Calculated properties

Calculations on TiNbVSn (F4̄3m) with GAM (remark: doubtful) yield a density of states within about 0.2 eV of the Fermi energy of 0.437 states/eV per atom, an average Fermi velocity of 2.333 10⁵ m/s, a spin polarization near the Fermi level of -8.84 % and a maximum local spin moment of 1.296 Bohr magnetons. Calculations on Rb₂WBr₆ (Fm3̄m) with r2SCAN+SOC yield a density of states within about 0.2 eV of the Fermi energy of 0.972 states/eV per atom. Calculations on a (110)-oriented Mn₂Fe₃Pd₃Ni₂ surface (P4mm) (slab thickness = 7.6 Å) with DFT-r2SCAN (remark: not the ground state) yield a density of states within about 0.2 eV of the Fermi energy of 0.499 states/eV per atom, a spin polarization near the Fermi level of -49.53 % and a maximum local spin moment of 4.475 Bohr magnetons. Calculations on a (110)-oriented Sc₂RuPd surface (P4/mmm) (slab thickness = 9.1 Å) with rev-vdW-DF2 yield a density of states within about 0.2 eV of the Fermi energy of 0.672 states/eV per atom. With MS-PBEl, we obtain for a (010)-oriented Zr₂CoSi surface (Pmc2₁) (slab thickness = 15.9 Å) a density of states within about 0.2 eV of the Fermi energy of 1.026 states/eV per atom. Calculations on a (110)-oriented Y₅RuIr₄ surface (P4/mmm) (slab thickness = 4.8 Å) with DFT-r2SCAN (remark: doubtful) yield a density of states within about 0.2 eV of the Fermi energy of 0.478 states/eV per atom. Calculations on the (11-20) surface of Sr2NiCu3Si2 (P3m1) (4.1 Å film) with HSE03 yield a density of states within about 0.2 eV of the Fermi energy of 0.488 states/eV per atom. Calculations on YAu2Ga2 (P4/nmm) with r2SCAN+SOC yield a density of states within about 0.2 eV of the Fermi energy of 0.425 states/eV per atom. Calculations on a (100)-oriented Pt₄In surface (I4/m) (slab thickness = 12.5 Å) with HISS yield a density of states within about 0.2 eV of the Fermi energy of 0.495 states/eV per atom. Calculations on Ir₃Ni (I4/mmm) with DFT-PBEsol yield a density of states within about 0.2 eV of the Fermi energy of 1.259 states/eV per atom and an average Fermi velocity of 3.659 10⁵ m/s. With r2SCAN+rVV10, we obtain for a (001)-oriented LaCo₄B₄ surface (P4₂/n) (slab thickness = 5.6 Å) a density of states within about 0.2 eV of the Fermi energy of 0.724 states/eV per atom. Calculations on the (010) surface of Ir2Ni (Immm) (12.9 Å film) with rev-vdW-DF2 yield a density of states within about 0.2 eV of the Fermi energy of 1.303 states/eV per atom. With GAM, we obtain for a (0001)-oriented Bi₃Se₃O surface (P6₃/m) (slab thickness = 15.1 Å) a density of states within about 0.2 eV of the Fermi energy of 0.435 states/eV per atom. With DFT-PBEsol, we obtain for the (010) surface of Ir5RhAl6 (Cmmm) (12.7 Å film) a density of states within about 0.2 eV of the Fermi energy of 0.314 states/eV per atom. With DFT-r2SCAN, we obtain for a (101̄0)-oriented Ca₂MgIn₆ surface (P3̄m1) (slab thickness = 11.1 Å) (remark: doubtful) a density of states within about 0.2 eV of the Fermi energy of 0.367 states/eV per atom. Calculations on a (112̄0)-oriented CoPdGe₂Si₂ surface (R3m) (slab thickness = 5.9 Å) with DFT-HSE06 yield a density of states within about 0.2 eV of the Fermi energy of 0.335 states/eV per atom.